hydroxylated anatase TiO₂(001) (4.7 terminal OH nm⁻²), reaction O-H* + AlMe3 → O-AlMe2* + CH4 (first ligand exchange), in-plane supercell area 1.28 nm² / transition-state theory on rev-vdW-DF2//r²SCAN+rVV10 (remark: r2SCAN+rVV10 missed its lab check on barriers) / log10 of the rate constant of crossing the barrier in s⁻¹ (from the adsorbed state, 100 °C): 9.6 / log10 of the rate constant of crossing the barrier in s⁻¹ (from the adsorbed state, 200 °C): 10.3 / log10 of the rate constant of crossing the barrier in s⁻¹ (from the adsorbed state, 300 °C): 10.7 / log10 of the rate constant of crossing the barrier in s⁻¹ (from the adsorbed state, 400 °C): 11.0
beta-LiPb / RPBE + Boltzmann transport with electron-phonon scattering (remark: the same calculation in r2SCAN missed its lab check on Hall coefficients for a constant mean free path; the lattice has imaginary phonons at 295 K in one or more functionals; may not be converged; the phonons aren't converged) / ordinary weak-field Hall coefficient at 295 K (negative if electron-like): -0.096 ×10⁻¹⁰ m³/C / phonon-limited Hall mobility at 295 K: 0.63 cm²/(V s)
amorphous InGaZnO₄ generated with a cooling rate of 3 K/ps, Zn atom (bonded to 3 O; to 4 O without the defect; 2.48 Å from the defect) at an O vacancy holding two H (charge +2; as one H on metal and a hydroxyl; the missing O was bonded to 1 In, 1 Ga and 1 Zn; nearest metals In at 2.0 Å, Ga at 2.0 Å, Zn at 2.5 Å, Zn at 2.9 Å and Ga at 2.9 Å) / HSE06 on r²SCAN geometries (remark: such values missed their lab check; a learned potential made the glass) / quadrupole coupling C_Q of ⁶⁷Zn: 59.2 MHz
ordinary Si-Si bond close to the interface of SiO₂ with Si₀.₇₅Ge₀.₂₅(001) coherently strained to Si, 1.6 Å into the Si0.75Ge0.25 from interface 1, total charge 0, reaction: Si-Si + H2 → Si-H + H-Si / HSE (remark: one path at one site in one model; not checked against measurements) / energy of the transition state relative to the neutral site alone and H2 in the gas: 2.49 eV / energy of the final state relative to the neutral site alone and H2 in the gas: 0.82 eV
amorphous In-Zn-O with In:Zn = 1:3, H atom (neighbours Zn at 1.65 Å (which has 4 O), Zn at 1.68 Å (3 O); nearest O at 2.53 and 2.75 Å) at an O vacancy holding one H (charge -1; as H on metal; the missing O was bonded to 4 Zn; nearest metals Zn at 1.3 Å, Zn at 1.7 Å, Zn at 1.7 Å, Zn at 2.8 Å and In at 3.3 Å) / HSE06 on r²SCAN geometries (remark: such values missed their lab check, which had only other elements; a learned potential made the glass; it may ionize in a larger cell; metals trap two of the electrons, and in HSE06 such forms are almost never as stable as charge +1; includes a lasting rearrangement of the glass) / quadrupole coupling C_Q of ²H: 0.066 MHz / field-gradient asymmetry η: 0.43
Cu (Fm-3m), free-standing 0.41 nm thick (111) film, 2 atomic layers / PBEsol on rescaled r²SCAN geometries (remark: not checked against measurements) / excess energy over the bulk crystal (0 K): 0.551 eV/atom / excess energy per nominal surface area (0 K): 1.61 J/m²
amorphous In-Zn-O with In:Zn = 1:2, O atom (bonded to 3 In and 1 Zn; 3.97 Å from the defect) at interstitial H (charge -1; as H on metal; nearest metals Zn at 1.6 Å, In at 2.3 Å, In at 2.5 Å, Zn at 2.8 Å and In at 3.1 Å) / r²SCAN (remark: such values missed their lab check; a learned potential made the glass; the structure isn't a minimum in HSE06; usually not the lowest form at this charge; includes a lasting rearrangement of the glass; the sign means little, as η is near 1) / quadrupole coupling C_Q of ¹⁷O: 1.76 MHz / field-gradient asymmetry η: 0.95
gaseous HfO, name: hafnium monoxide / ωB97M-V without VV10//ωB97X-D3(BJ) / dipole moment: 3.73 D
wurtzite GaN containing 50 at.% gadolinium relative to total cations, σ = 0, monodomain, single SQS configuration, Ga₂₄Gd₂₄N₄₈ / DFT-LDA (remark: not checked against measurements) / piezoelectric constant e33: 2.31 C/m² / piezoelectric constant e31: -0.65 C/m² / piezoelectric constant e15: -0.22 C/m² / piezoelectric constant e31,f of a clamped film: -2.22 C/m²
perovskite SrTiO3, (111) film at -0.5% biaxial strain, space group P1, pseudocubic axes a ≤ b ≤ c / GGA-PBEsol (remark: the same calculation in PBEsol on the r2SCAN+rVV10 structure missed its lab check; its symmetry isn't settled) / optical permittivity along a: 6.23 / optical permittivity along b: 6.20 / optical permittivity along c: 6.29
amorphous In-Ga-Zn-O (In:Ga:Zn = 1:2:1), Ga atom (with a share of the trapped electrons; neighbours O at 1.86, 1.87 and 1.91 Å; nearest metal Zn at 2.70 Å; 1.61 Å from the defect) at an O vacancy (charge 0; the missing O was bonded to 2 Ga and 1 Zn; nearest metals Zn at 1.6 Å, Ga at 1.6 Å, Ga at 1.6 Å, Ga at 3.1 Å and Ga at 3.3 Å) / LAK on r²SCAN geometries (remark: such values missed their lab check; a learned potential made the glass) / quadrupole coupling C_Q of ⁷¹Ga: 9.2 MHz / field-gradient asymmetry η: 0.48
gaseous Al(OH)2, name: dihydroxoaluminium / ωB97M-V//ωB97X-D3(BJ) / Al 3s share of the extra electron's orbital in the relaxed anion: 52 % / Al 3p share of the extra electron's orbital in the relaxed anion: 22 % / O 2p share of the extra electron's orbital in the relaxed anion: 12 % / share of the extra electron's orbital in the relaxed anion that lies outside the free atoms' occupied shells: 9 % / root-mean-square radius of the extra electron's orbital in the relaxed anion: 2.0 Å
amorphous In-Zn-O with In:Zn = 5:1, In atom (with a share of the trapped electrons; neighbours O at 2.12, 2.16 and 2.23 Å; nearest metal In at 2.84 Å; 2.12 Å from the defect) at an O vacancy (charge 0; the missing O was bonded to 4 In; nearest metals In at 2.1 Å, In at 2.2 Å, In at 2.6 Å, In at 2.7 Å and Zn at 3.3 Å) / HSE06 on r²SCAN geometries (remark: such values missed their lab check, which had only other elements; a learned potential made the glass; the structure isn't a minimum in HSE06; the sign means little, as η is near 1) / quadrupole coupling C_Q of ¹¹⁵In: -182 MHz / field-gradient asymmetry η: 0.94
bimolecular gas-phase addition step HCl + MoOCl₃ → Mo(OH)Cl₄ / ωB97M-V//ωB97X-D3(BJ) (remark: not checked against measurements) / reaction enthalpy at 298 K: 12.6 kJ/mol / Gibbs energy of reaction at 100 °C and 1 bar: 68.4 kJ/mol / Gibbs energy of reaction at 200 °C and 1 bar: 83.2 kJ/mol / Gibbs energy of reaction at 300 °C and 1 bar: 97.8 kJ/mol / Gibbs energy of reaction at 400 °C and 1 bar: 112.3 kJ/mol
bulk iridium (Fm-3m), etch reaction Ir(s) + HCOOH(g) → Ir(HCOO)(g) + 0.5 H2(g) / r²SCAN+rVV10 (remark: another spin state is close in energy) / overall reaction energy per atom removed: 6.83 eV
silanol-terminated SiO₂ (α-cristobalite, (101) face) with 4.9 single ≡Si–OH sites per nm², N atom (in C7H12HfNO; bonded to 2 C and Hf) of the adsorbed product of the step O-Hf(C5H5)(NMe2)2* + H2O → O-Hf(C5H5)(NMe2)(OH)* + HNMe2 (earlier: HfCp(NMe2)3 binds at O-H and loses NMe2 as HNMe2), coverage 0.61 × 10¹⁴ cm⁻² / r²SCAN+rVV10 (remark: the product may have lower forms) / shortest bond length N-C: 1.45 Å / longest bond length N-C: 1.46 Å / bond length N-Hf: 2.04 Å / height above the adsorbate-free surface's top heavy atom: 2.4 Å
product adduct of the vapor-phase abstraction step TiCl₃ + H → TiCl₂ + HCl, triplet spin state / ωB97M-V//ωB97X-D3(BJ) (remark: not checked against measurements) / enthalpy at 298 K relative to the separated reactants: -57.7 kJ/mol
amorphous Si3N4, reaction Si-N + NH3 → Si-NH2 + H-N of one molecule with one Si-N bond, at one 1.74 Å bond picked as typical, with the attacked Si bonded to 4 N, and the leaving N to 3 Si at angles of 109° and 130° to the bond / r²SCAN+rVV10 (remark: barely checked against measurements; a learned potential made the glass; other bonds change too; probably about 0.2 eV too low, to judge by coupled cluster on molecules; includes the molecule's move from another atom, where it may react more easily; the attacked bond doesn't fully break; a higher saddle may lie on the way) / activation barrier (from the molecule's lowest state beside the bond): 1.37 eV
pristine monoclinic HfO₂(1̄11), surface Hf atom (bonded to 6 O, and to F of the adsorbate; 1.3 Å below the adsorbate-free surface's top heavy atom; one of 2 alike) beside intact adsorbed WF6, coverage 0.76 × 10¹⁴ cm⁻² / r²SCAN ΔSCF on r²SCAN+rVV10 geometries (remark: its lab check passed, but had no case like this; at best metastable, as a reacted form is lower; less sure for a transition metal in a compound) / core-level Hf 4f7/2 binding-energy shift (relative to the substrate's own line): 0.16 eV / initial-state part of the Hf 4f7/2 shift (relative to the substrate's own line): 0.03 eV / final-state (screening) part of the Hf 4f7/2 shift (relative to the substrate's own line): 0.13 eV
wurtzite AlN containing 33.3 at.% gadolinium relative to total cations, fully relaxed, single Al₃₂Gd₁₆N₄₈ SQS / r²SCAN (remark: the same calculation in r2SCAN+rVV10 missed its lab check) / optical permittivity perpendicular to c: 5.40 / optical permittivity along c: 5.44
homogeneous gas reaction in which ScBr₃ and AlH₃ swap ligands to yield ScHBr₂ and AlH₂Br / CCSD(T)//ωB97X-D3(BJ) (remark: not checked against measurements) / reaction enthalpy at 298 K: 64.8 kJ/mol
gas-phase reaction Al(N(CH3)2)2(EtCp) → Al(cyclo[C(CHCH3)CHCHCHCH])(N(CH3)2) + HN(CH3)2 / r²SCAN+rVV10//PBE0-D3(BJ) (remark: the same calculation in ωB97M-V missed its lab check on main-group barriers; the saddle lies below the separated products) / activation enthalpy at 298 K (one step): 131.5 kJ/mol
hexagonal Nb1 S2 Sn1 (P6₃/mmc, No. 194), crystal structure from r2SCAN / HSE06 + Boltzmann transport with a constant mean free path (remark: not checked against measurements) / transverse orbital magnetoresistance Δρ/ρ (averaged over three axes, with field times mean free path at 100 T nm): 1.5 % / transverse orbital magnetoresistance Δρ/ρ (averaged over three axes, with field times mean free path at 1000 T nm): 25 % / longitudinal orbital magnetoresistance Δρ/ρ (averaged over three axes, with field times mean free path at 100 T nm): 0.60 % / longitudinal orbital magnetoresistance Δρ/ρ (averaged over three axes, with field times mean free path at 1000 T nm): 4.3 %
trifluoroacetylacetone (enol) adsorbed on Si(100)-(2×1), with one OH and one H on each dimer, and every OH on the same side of the row, associative (non-dissociative) adsorption at 0.85 nm⁻² / r²SCAN+rVV10 (remark: not checked against measurements; at best metastable, as a reacted form is lower in r2SCAN+rVV10) / adsorption energy (negative if bound): -0.69 eV
wurtzite GaN (P63mc), interstitial H, charge -1, C3v symmetry, local vibrational mode: the highest of 2, 2-fold degenerate / PBEsol at r²SCAN's lattice / harmonic wavenumber: 1406 cm-1
adsorbate-free Mo(110) surface, ordered monolayer of the carboxylic acid C7H6O2 (R-COOH → RCOO* + ½ H2, R = phenyl), 3.58 molecules/nm², 1 per cell / rev-vdW-DF2 (remark: this kind of calculation missed its lab check; such changes were mostly too negative; a carboxylate has bent over, and binds through its carbon too) / change in work function on coating: -0.80 eV
hydroxylated MgO(111), with 13.1 bridging OH per nm², etch step *Mg + *OH + HCl(g) → *Mg-Cl + H2O(g) (HCl turning OH into H2O), A_cell = 0.91 nm² / r²SCAN+rVV10 (remark: not checked against measurements; a barrierless path may exist; a higher saddle may lie on the way; the saddle covers only a later part of the step; the saddle covers only part of the step; the saddle may be that of another motion) / reverse barrier (from the adsorbed products): 0.74 eV
4H-SiC, titanium atom occupying a silicon lattice site (TiSi), Si(k) site, total magnetization 0 μ_B (q = 0) and 1 μ_B (q = -1) / r²SCAN (remark: one charge would lose its carrier to a band; from an extrapolated curve; such barriers missed their lab check, and real ones can be far lower) / Marcus capture barrier (electron capture at charge 0): 0.15 eV
amorphous indium gallium zinc oxide (In:Ga:Zn = 3:2:1 in atomic ratio) with interstitial oxygen, site-averaged, EF at the CBM, relative to ½O₂ / r²SCAN (remark: a learned potential made the glass; not checked against measurements, and a related check on crystals missed) / formation energy (charge 0): 0.75 eV / formation energy (charge -2): -0.57 eV
[MoF₂(H₂O)₄]⁺ cation in water, octahedral coordination, spin quartet / ωB97M-V/SMD//B3LYP-D4 with no outer waters / Wiberg bond order from Mo to F: 0.55 / lowest Wiberg bond order from Mo to water: 0.29 / highest Wiberg bond order from Mo to water: 0.33
ligand exchange between [Sb(OH)₄]⁻ and HF yielding [SbF(OH)₃]⁻ and H₂O in aqueous solution / ωB97M-V/C-PCM//B3LYP-D4 with no outer waters (remark: not checked against measurements, and ωB97M-V/SMD's mean absolute error on binding constants is 8.1 log units) / log10 of the equilibrium constant at 25 °C: 12.6
cubic N1 Zr1 (Fm3̄m, No. 225), isolated [100] nanowire with a diameter of 0.78 nm, made, 18-atom Zr₉N₉ repeat unit, axial transport at 300 K, atomic-sphere projection / r²SCAN / share of the ballistic conductance (on the undercoordinated atoms): 85.0 %